Computed values

Calculations on Sn1 Zn1 Zr6 in Pm-3, #200 with GGA-PBEsol yield a room-temperature resistivity of 62.5 uOhm cm.
Calculations on As1 Na1 S2 in C2/c, #15 with r²SCAN (remark: without LO-TO splitting) yield a highest optical phonon frequency at Γ of 371 cm-1.
Calculations on Ge3 S6 Se2 Si1 in P1, #1 with HSE06+D3(BJ) yield a theoretical band gap of 2.70 eV.
Calculations on Hf2 O1 Pb1 S5 Sr1 in Imm2, #44 with GGA-PBEsol (remark: doubtful: the cell and its end members may not have kept one structure) yield a formation energy referenced to the Imm2 phases of SrPbHf2O6 and SrPbHf2S6 of 43.20 meV/atom.
With GGA-PBEsol, we obtain for NaGaAs in C2/m (remark: doubtful: the gap is so narrow that the bands may be crossed or inverted) a theoretical band gap of 0.09 eV.
Calculations on Al2 Ca1 Se4 in I-4, #82 with SOGGA (remark: doubtful: it relaxed to a cell whose proportions differ from the given one's by over 8%) yield a theoretical band gap of 2.78 eV.
With HSE, we obtain for C2 Si1 Ti1 in R3m, #160 a formation energy per atom of -0.22 eV/atom.
Calculations on S1 Sb2 Se2 in C2/m, #12 with rVV10 yield an average volume per atom of 27.1 Å3/atom.
With r²SCAN, we obtain for Ag1 Al2 Cu1 Te4 in I-4, #82 a lowest zone-centre optic mode frequency (negative when imaginary) of 44.63 cm-1, an orientationally averaged electronic relative permittivity εr,∞ of 8.159 and an orientationally averaged refractive index in the long-wavelength limit of 2.856.
Calculations on La1 Nb2 O6 Sr1 in I-42m, #121 with GGA-PBEsol yield a formation energy per atom of -2.90 eV/atom.
With r²SCAN+rVV10, we obtain for Ca1 Ir2 Y1 in P4/mmm, #123 a formation energy per atom of -0.50 eV/atom.
With GGA-PBEsol, we obtain for Sr2Ru4Si2AsP in Amm2 (-1% uniaxial strain along [010]) a density of states N(E) averaged over approximately EF ± 0.2 eV of 0.471 states/eV per atom, a ΔE vs. the undeformed cell of 1.412 meV/atom and a uniaxial stress (tension positive) of -2.565 GPa.
Calculations on Ga2 In3 P2 Sb3 in R3m, #160 (uniaxial [0001] strain of -1%) with r²SCAN yield an a-axis length of 4.342 Å, a lattice constant c of 52.87 Å, a theoretical density of 5.259 g/cc, an average nearest-neighbor distance of 2.604 Å, a minimum first-shell coordination distance d_min of Sb of 2.626 Å and a maximum first-shell Sb–neighbour separation r_max of 2.806 Å.
Calculations on Ag1 Cu1 Se4 Si1 Zn1 in I-4, #82 with PET-OMAD-S (machine-learned potential) yield a formation energy per atom of -0.35 eV/atom.
Calculations on ordered Al0.5Ga0.5N in R3m, #160 (-0.8% biaxial strain parallel to (0001)) with vdW-DF-C09 yield an average volume per atom of 11.0 Å3/atom.
Calculations on ceria (CeO2) (+1% biaxial strain parallel to (111)) with PET-OMat-S+D3(BJ) (machine-learned potential) yield a ΔE vs. the undeformed cell of 1.836 meV/atom and an average in-plane stress (tensile positive) of 2.163 GPa.